Simulation summary

- bare (111)-oriented copper surface, ordered monolayer of the carboxylic acid C3H6O2 (R-COOH → RCOO* + ½ H2, R = ethyl), coverage 3.64 molecules nm⁻², 1 per surface cell: optB88-vdW on rev-vdW-DF2 geometries (remark: this kind of calculation missed its lab check; such changes were mostly too negative; noisy by about 0.05 eV) change in work function on coating -0.95 eV